Compound & Symmetry & Functional & Tuned share of exact exchange at short range [%] & Spread of the Wannier function that it's tuned on [Å²] \\
\hline
BaHfO6SrZr & F-43m, No. 216 & an optimally tuned hybrid (PBE-based) & 25.7 & 1.63 \\
Cu2MgSiS4 & Pmn21 & an optimally tuned hybrid (PBE-based) & 25.7 & 3.41 \\
Ag2CdGeS2Te2 & C2, No. 5 & an optimally tuned hybrid (PBE-based) & 30.3 & 3.16 \\
hafnium trisulfide & P21/m, No. 11 & an optimally tuned hybrid (PBE-based) & 25.9 & 2.32 \\
CdF5In & C2/c, No. 15 & an optimally tuned hybrid (PBE-based) & 42.2 & 0.61 \\
Al2S8Zn5 & I-4m2, No. 119 & an optimally tuned hybrid (PBE-based) & 33.9 & 1.90 \\
MgO5Sn2 & Cmcm, No. 63 & an optimally tuned hybrid (PBE-based) & 28.4 & 0.91 \\
Ba2Bi2O5 & P21/c, No. 14 & an optimally tuned hybrid (PBE-based) & 18.7 & 1.37 \\
YScN2 & R-3m & an optimally tuned hybrid (PBE-based) & 14.9 & 1.97 \\
silver metagermanate & P212121, No. 19 & an optimally tuned hybrid (PBE-based) & 39.0 & 0.72 \\
AgAlS4Sn & I-4, No. 82 & an optimally tuned hybrid (PBE-based) & 30.5 & 1.99 \\
cubic ruthenium tetroxide & - & an optimally tuned hybrid (PBE-based) & 20.9 & 2.59 \\
BiO2Rb & C2/c, No. 15 & an optimally tuned hybrid (PBE-based) & 20.6 & 1.28 \\
Cu3VSe2S2 & Cmm2 & an optimally tuned hybrid (PBE-based) & 21.3 & 0.68 \\
O5PaSb & Pmma, No. 51 & an optimally tuned hybrid (PBE-based) & 27.3 & 0.86 \\
CuKLu2S4 & Cmcm, No. 63 & an optimally tuned hybrid (PBE-based) & 34.5 & 2.16 \\
GaGeO3 & P-31m, No. 162 & an optimally tuned hybrid (PBE-based) & 27.2 & 0.87 \\
BaLa2O5Zn & I4/mcm, No. 140 & an optimally tuned hybrid (PBE-based) & 23.4 & 1.61 \\
α-strontium phosphate & R-3m, No. 166 & an optimally tuned hybrid (PBE-based) & 34.2 & 2.01 \\
As2CdK4 & R-3m, No. 166 & an optimally tuned hybrid (PBE-based) & 26.1 & 3.77 \\
AgGaSeTe & I212121, No. 24 & an optimally tuned hybrid (PBE-based) & 31.1 & 3.10 \\
1T-hafnium diselenide & P-3m1, No. 164 & an optimally tuned hybrid (PBE-based) & 30.7 & 2.60 \\
AlBr8Nb & Cmcm, No. 63 & an optimally tuned hybrid (PBE-based) & 51.3 & 1.73 \\
SSe3Zn4 & R3m, No. 160 & an optimally tuned hybrid (PBE-based) & 35.7 & 3.00 \\
CuRbS4Y2 & Cmcm, No. 63 & an optimally tuned hybrid (PBE-based) & 33.9 & 2.27 \\
AgZnInS3 & Cm & an optimally tuned hybrid (PBE-based) & 28.1 & 2.15 \\
kyawthuite (BiSbO4) & C2/c & an optimally tuned hybrid (PBE-based) & 23.9 & 0.98 \\
silver gallium telluride & I-42d, No. 122 & an optimally tuned hybrid (PBE-based) & 30.3 & 3.30 \\
chalcopyrite copper gallium telluride & I-42d, No. 122 & an optimally tuned hybrid (PBE-based) & 27.7 & 7.12 \\
BeHgTe2 & I-42d, No. 122 & an optimally tuned hybrid (PBE-based) & 30.1 & 4.34 \\
chalcopyrite CuGaS2 & I-42d & an optimally tuned hybrid (PBE-based) & 24.9 & 3.65 \\
1T-SnSe2 & P-3m1 & an optimally tuned hybrid (PBE-based) & 21.1 & 5.05 \\